Computed values

crystal, symmetry, case, method, E_vac − E_F [eV]
CoAgCu₄(110) slab, #99, 5.5 Å thin film, r²SCAN+rVV10, 4.58
Zr6B2CS3, C2/m, "(100) surface, 22.5 Å film", r2SCAN meta-GGA, 3.56